{"formula": "amorphous InGaZnO4 of low density (4.75 g/cm³)", "case": "12 O atoms (those within 4 Å of the defect) at an O vacancy holding one H (charge -1; as H on metal; the missing O was bonded to 1 In, 2 Ga and 1 Zn; nearest metals Ga at 1.9 Å, Ga at 2.2 Å, In at 2.3 Å, Ga at 2.9 Å and Zn at 3.0 Å)", "xc": "r2SCAN meta-GGA", "remark": "not checked against measurements; a learned potential made the glass; metals trap two of the electrons, and in HSE06 such forms are almost never as stable as charge +1; without the cell's charged background, about 0.2 eV higher per unit of positive charge", "average initial-state O 1s core-level binding energy shift relative to the same atoms in the defect-free structure [eV]": -0.16}